Computed values

| Crystal | Space group | Theory | Calculated density [g/cc] | Energy above the convex hull of competing phases [meV per atom] | Cohesive energy of the solid [eV/atom] |
|---|---|---|---|---|---|
| Ca₁₁Zn(O₂)₆F₁₂ | P1 | r2SCAN | 3.32 | 60 | 4.97 |
| Pb₃ZrTi₂O₉ | Pmm2 | r2SCAN | 7.75 | 23 | 5.86 |